Calculated properties

At the PBEsol on HSE06 geometries level, P replacing O (P_O) in low quartz (silica) (net charge +1, spin quantum number 1, approx. C1 local symmetry) (remark: the ground state is unsure) shows a total spin-up minus spin-down population of the O atoms of 0.43 electrons, a total spin-up minus spin-down population of the P atoms of 1.46 electrons and a total spin-up minus spin-down population of the Si atoms of 0.11 electrons.

According to HSE06, Ru replacing Zn (Ru_Zn) in zincite (zinc oxide) (Q = +3, S = 1/2, point group ~Cs) has a total spin-up minus spin-down population of the O atoms of 0.26 electrons, a total spin-up minus spin-down population of the Ru atoms of 0.72 electrons and a total spin-up minus spin-down population of the Zn atoms of 0.02 electrons.

According to HSE06, a Ti vacancy (V_Ti) in anatase (titanium dioxide) (net charge 0, spin quantum number 1, approx. C1 local symmetry) (remark: the state is in doubt) has a total spin-up minus spin-down population of the O atoms of 2.00 electrons and a total spin-up minus spin-down population of the Ti atoms of 0.00 electrons.